Formula; Space group; Case; Method; Remark; Result; observed
Pb2GeSn; P3m1; -2.4% biaxial strain in the (0001) plane, other dimensions held; r2SCAN-L; -; calculated energy band gap 0.00 eV; -
Y2SSe2; Immm; +3% biaxial strain in the (100) plane, other dimensions held; r²SCAN; -; "mean nearest-neighbor separation 2.818 angstrom; shortest bond length from Y to its first coordination sphere 2.805 angstrom; maximum first-shell bond length around yttrium 2.947 angstrom"; -
In2Ga2AsSb3; Pmm2; -; PET-OMAD-S (machine-learned potential); -; ΔEf -0.11 eV per atom; -
AuI; P-3m1; -; RS-DDH; -; calculated energy band gap 1.33 eV; -
GaSb4P2As3; I-4m2; -; AM05; -; ΔEf 0.20 eV per atom; -
PtAg2CuAl4; P3m1; -; MS2; doubtful: it includes the strain energy of another functional's geometry; ΔEf -0.34 eV per atom; -
chalcopyrite CuAlSe2; -; -; PET-OMat-S (machine-learned potential); -; "average lattice thermal conductivity at 300 K 3.796 W m-1 K-1; κph(300 K) perpendicular to the c axis 3.699 W m-1 K-1; c-axis lattice thermal conductivity at 300 K 3.990 W m-1 K-1; isotropic average of the lattice thermal conductivity tensor at 300 K in the absence of isotopic disorder 3.823 W m-1 K-1"; -
VCoSi; F-43m; -; PBEsol; -; "lowest zone-center optical phonon frequency (negative if imaginary) 308.7 cm⁻¹; ne − no 0.000"; -
ZnCdHgSe2Te; Cm; -; SG4; doubtful: it includes the strain energy of another functional's geometry; ΔEf -0.36 eV per atom; -
Cd3ZnTe4; Pmm2; -; HSE06; -; calculated energy band gap 1.60 eV; -
γ-Si3N4; Fd-3m; +2.4% uniaxial strain along [001], other dimensions held; r²SCAN; -; calculated smallest valence-to-conduction band gap at the same k-point 3.790 eV; unstrained Si3N4 (c (cubic), Fd-3m): band gap 4.8 eV
Ba2SiF8; C2/m; -; SevenNet-0 (machine-learned potential); without LO-TO splitting; highest optical phonon frequency at Γ 762 cm⁻¹; -
Zr8Pt2AgAu; I4/mmm; -1.6% biaxial strain in the (100) plane; MACE-MPA-0 (machine-learned potential); without LO-TO splitting; highest optical phonon frequency at Γ 219 cm⁻¹; -
ScCu3Ga2O6; P-3m1; -; r²SCAN; -; V/N 11.5 A^3/atom; -
MgRuO4Cl; C2/m; -; PBEsol; -; net magnetization 0.14 Bohr magnetons per atom; -
SrCaAg2Ga2; P-3m1; -; HSE06; -; V/N 24.5 A^3/atom; -
Rb2SrSnTe4; I-42m; -; LDA; -; calculated smallest valence-to-conduction band gap at the same k-point 1.134 eV; -
SnHgZn3S3Te2; Cm; -; MACE-MPA-0+D3(BJ) (machine-learned potential); -; V/N 25.6 A^3/atom; -
Ti2V3CN4; P-6m2; -; MS-PBEl; -; net magnetization 0.12 Bohr magnetons per atom; -
Ta2NbIr; Ama2; -; PBEsol; without LO-TO splitting; highest optical phonon frequency at Γ 296 cm⁻¹; -
TaTiPd2; P4mm; -; r²SCAN; -; lowest zone-center optical phonon frequency (negative if imaginary) 129.6 cm⁻¹; -
HfTi2C; Cmmm; -; BEEF-vdW; -; V/N 15.6 A^3/atom; -
Sc4GaN5; I4/m; -; HISS+SOC; -; calculated energy band gap 2.16 eV; -
HP1-SiS2; P21/c; +2.4% uniaxial strain along [010]; N12-SX; -; calculated smallest valence-to-conduction band gap at the same k-point 4.629 eV; -
LaGe5; Immm; +2.25% biaxial strain in the (100) plane; r²SCAN; without LO-TO splitting; highest optical phonon frequency at Γ 209 cm⁻¹; -
RbO3Br; R3m; -; PBEsol; -; V/N 17.6 A^3/atom; -
Mg3ZnO4; Pm; -; HSE06; -; calculated smallest valence-to-conduction band gap at the same k-point 4.304 eV; -
stannite CuZn2InS4; -; -; HSE06; -; calculated energy band gap 2.07 eV; -
Cd2Be3S3Se2; R3m; -; PET-MAD-S 1.6 (machine-learned potential); without LO-TO splitting; highest optical phonon frequency at Γ 622 cm⁻¹; -
InAl4As4P; R3m; -; PBEsol; without LO-TO splitting; highest optical phonon frequency at Γ 428 cm⁻¹; -
ZrNbSn; I4/mmm; -; HSE06; -; B0 136 GPa; -
Mg3CdS4; P-4m2; -; r2SCAN+D3(BJ)-ATM; -; V/N 23.0 A^3/atom; -